Computed values

Within r2SCAN meta-GGA, trigonal TiTaGaC (P3̄m1) is found to have a density of 9.279 g/cm³, a mean distance to the nearest neighbour of 2.306 Å, a lattice constant a of 3.086 Å, a lattice constant c of 13.48 Å and a mean distance from the Ti site to its 3 nearest neighbours of 2.115 Å. Within OFR2, tetragonal Pd₂CuIn (P4/mmm) is found to have a volume of 15.0 Å³/atom. SiGe (C2/m) was studied in GFN1-xTB (tight binding), where its calculated band gap equals 0.17 eV. As measured, Si0.5Ge0.5 (alloy, amorphous) has an optical gap of 1.45 eV (film, hydrogenated a-Si,Ge:H, about 50 at.% Ge, glow discharge, Tauc plot). Within r2SCAN meta-GGA, monoclinic ZrMo₂O₈ (C2/c) ([100] axis strained uniaxially by +1%) is found to have an energy relative to the unstrained cell of 0.374 meV/atom and a uniaxial stress, positive in tension of 0.933 GPa.